Simulation summary

crystal; system; theory; remark; intrinsic coercive field from the path's steepest slope (forward) [MV/cm]; intrinsic coercive field from the path's steepest slope (backward) [MV/cm]
Ba,Nb-codoped polar orthorhombic ZrO2 (Pca2₁) with 6.25% Ba and 12.5% Nb on the cation sites; zero stress, one Zr26Nb4Ba2O64 SQS supercell, coherent switching path through the t-phase; GGA-PBEsol; "the same calculation in r2SCAN+rVV10 missed its lab check; real films switch at far lower fields"; 9.1; 9.8
Y,W-codoped polar orthorhombic HfO2 (Pca2₁) with 6.25% Y and 3.12% W on the cation sites; at zero stress, one Hf29Y2WO64 SQS realization, spatially uniform switching, roles of polar and spacer layers exchanged; r²SCAN; "the same calculation in r2SCAN+rVV10 missed its lab check; another path to the same state is lower; real films switch at far lower fields"; 16.3; 14.5
barium-doped Hf0.5Zr0.5O2 in the polar Pca2_1 phase, Ba on 3.12% of cation sites with compensating V_O on 1.56% of O sites; (001) epitaxial film, biaxial strain of -3%, alloy modelled by one Zr16Hf15BaO63 SQS, spatially uniform switching by oxygen transit through the metal planes, via Pbcm; DFT-LDA; "the same calculation in r2SCAN+rVV10 missed its lab check; real films switch at far lower fields"; 17.9; 21.3
strontium-doped ZrO2 in the polar Pca2_1 phase, Sr on 6.25% of cation sites with compensating V_O on 3.12% of O sites; (111) epitaxial film, biaxial strain of -2%, alloy modelled by one Zr30Sr2O62 SQS, spatially uniform switching by oxygen transit through the metal planes, via Pbcm; r²SCAN; "the same calculation in r2SCAN+rVV10 missed its lab check; real films switch at far lower fields"; 13.9; 16.1